compound; symmetry; system; method; remark; result
Ca4Bi2O; #139; selenium atom occupying a bismuth lattice site, 1 in 10; optB88-vdW; -; "calculated widest band gap in the vicinity of the Fermi level 0.964 eV; calculated HOMO-LUMO gap 0.000 eV"
Mg2C3; #12; calcium atom occupying a magnesium lattice site, 1 in 24; DFT-HSE06; doubtful: it includes the strain energy of another functional's geometry; ΔE_sub -0.48 eV